{"formula": "CdHgZn2S4", "sg": "I-42m", "xc": "MACE-MPA-0 (machine-learned potential)", "single-crystal elastic constant C44 [GPa]": 32.09, "Poisson's ratio (Hill)": 0.328, "polycrystalline longitudinal sound velocity [km/s]": 4.175, "aggregate shear-wave velocity VS [km/s]": 2.112, "Debye characteristic temperature from elastic data [K]": 247.1}
{"formula": "B3Al3As2Sb4", "sg": "P3m1", "xc": "DFT (PBEsol)", "single-crystal elastic constant C33 [GPa]": 186.4, "single-crystal elastic constant C44 [GPa]": 28.75, "Poisson's ratio (Hill)": 0.322, "empirically estimated Vickers hardness [GPa]": 4.137, "polycrystalline longitudinal sound velocity [km/s]": 4.657, "aggregate shear-wave velocity VS [km/s]": 2.386}
{"formula": "cubic cesium manganese trichloride", "case": "biaxially strained by +3% in the (001) plane, cell otherwise fixed", "xc": "PBEsol+DMFT", "long-time d-shell moment in the paramagnet (maximum over sites) [Bohr magnetons]": 4.865, "maximum instantaneous local moment of a d shell [Bohr magnetons]": 4.878}
{"formula": "Al3Ga3ScN7", "sg": "Cm, monoclinic", "case": "-4.5% [010] uniaxial strain", "xc": "DFT (r2SCAN)", "mh* (harmonic average over directions) [m0]": 0.898, "strain energy Es [meV per atom]": 23.12, "σ (uniaxial, tension positive) [GPa]": -14.67}
{"formula": "RhZrLiGe", "sg": "F-43m, cubic", "xc": "PET-OMAD-S (machine-learned potential)", "polycrystalline longitudinal sound velocity [km/s]": 5.296, "aggregate shear-wave velocity VS [km/s]": 2.700, "Debye characteristic temperature from elastic data [K]": 366.5}
{"formula": "AlAgPtRh", "sg": "F-43m, cubic", "xc": "hybrid DFT (HSE06)", "atomic volume [A^3/atom]": 15.0}
{"formula": "GaInAl4N2", "sg": "P-6m2, hexagonal", "xc": "PET-OMat-S (machine-learned potential)", "atomic volume [A^3/atom]": 14.0}
{"formula": "ScICl", "sg": "P-1, triclinic", "xc": "MACE-MPA-0 (machine-learned potential)", "remark": "doubtful: it includes the strain energy of another functional's geometry", "formation energy from the elements [eV per atom]": -1.64}
{"formula": "Sb2AsTe", "sg": "R-3m, rhombohedral", "xc": "optB86b-vdW", "remark": "doubtful: it includes the strain energy of another functional's geometry", "formation energy from the elements [eV per atom]": 0.02}
{"formula": "In3AuZr4", "sg": "P4/mmm, tetragonal", "xc": "hybrid DFT (HSE06)", "computed energy band gap [eV]": 0.00}
{"formula": "NaSrPbNbO6", "sg": "F-43m", "xc": "DFT (r2SCAN)", "atomic volume [A^3/atom]": 13.7}
{"formula": "Sc4InN5", "sg": "I4/m, tetragonal", "xc": "DFT (r2SCAN)", "a-axis lattice constant [Å]": 7.187, "cell length c [Å]": 4.536, "density ρ [g/cm3]": 5.169, "mean NN distance [Å]": 2.215, "shortest center-to-vertex distance in the In coordination polyhedron [Å]": 2.268, "distance from In to its farthest first-shell neighbor [Å]": 2.344}
{"formula": "Al6Se5S", "sg": "P3m1, trigonal", "xc": "r2SCAN+D3(BJ)", "electron band mass [m0]": 0.49}
{"formula": "body-centered cubic niobium metal", "xc": "DFT (r2SCAN)", "optical reflectivity at a wavelength of 589 nm [%]": 53.82, "k (589 nm)": 3.155, "RI at 193 nm": 0.786, "k (193 nm)": 3.004, "experimental value": "refractive index 2.26 (at 472 nm, bulk sample)"}
{"formula": "ZnCuO2", "sg": "P3m1, trigonal", "case": "+2% [1-100] uniaxial strain", "xc": "vdW-DF-cx", "atomic volume [A^3/atom]": 11.7}
{"formula": "Tl2Cu3SeS", "sg": "R3m, rhombohedral", "xc": "DFT (PBEsol)", "density ρ [g/cm3]": 8.568, "mean NN distance [Å]": 2.413, "a-axis lattice constant [Å]": 5.750, "cell length c [Å]": 14.43, "average distance from the Cu site to its 2 nearest neighbors [Å]": 2.259}